[optB86b-vdW] WSSe/WSSe bilayer whose lower layer has its Se side up and upper layer its Se side down (S-W-Se then Se-W-S from the bottom), stacked midway between AbA BcB and AbA CaC, under +2% biaxial strain, stacking listed bottom to top, anions in uppercase (remark: not checked against measurements; sensitive to the choice of valence shells): energy relative to AbA BcB stacking = 15.30 meV per unit cell, spacing of the atomic planes bounding the van der Waals gap = 3.334 angstrom
[HSE06-D3(BJ) on r²SCAN+rVV10 geometries] bilayer of H-WSeTe (Se-W-Te from the bottom) on H-WSeTe (Te-W-Se from the bottom) midway between AbA BcB and AbA CaC stacking, site letters run upward through the stack, cations lowercase and anions uppercase (remark: not checked against measurements; sensitive to the layer spacing, which this method didn't relax): energy relative to AbA BcB stacking = 34.27 meV per unit cell